Simulation summary

| compound | symmetry | functional | DOS(EF) [per eV per atom] |
|---|---|---|---|
| PdRh₂Te₆ | C2/m | r²SCAN+rVV10 | 0.37 |